DFT results

clean (110) AlAs, reaction InCl(g) → InCl* (adsorption of a growth species), computational cell spanning 1.36 nm^2 by r2SCAN+rVV10 -> shortest bond from the adsorbed In to the surface's As 2.83 Å, shortest bond from the adsorbed In to the surface's Al 2.95 Å, shortest bond from the adsorbed Cl to the surface's Al 2.24 Å